Simulation summary

## platinum silicide, thin (100)-oriented layer, about 8 Å thick
PBEsol results
work function φ: 5.02 eV

## (110)-oriented Ca₃ZrPd₄ surface [P4/mmm], 9.6 Å film
HSE06 results
work function φ: 3.15 eV

## (010)-oriented Nb₂VSe₄ surface [C2/m], 8.6 Å film
PBEsol results
remark: not the ground state
work function φ: 4.50 eV

## Nb₃W₄Mo₄, thin (100)-oriented layer, about 14 Å thick (on the ordered crystal's own axes), with Ta for the outermost W
LDA results
work function φ: 4.14 eV